When the (001) surface of SiSn in I213 (10.7 Å film, hydrogen-capped) is calculated with PET-MAD-S 1.6 (machine-learned potential), the surface formation energy with respect to the bulk and H2 molecules is 0.132 J/m^2.
We ran LAK on the (311) surface plane of Si (13.1 Å film with H-terminated surfaces) (remark: doubtful: it includes the strain energy of another functional's geometry) and found that its surface formation energy with respect to the bulk and H2 molecules is 0.261 J/m^2.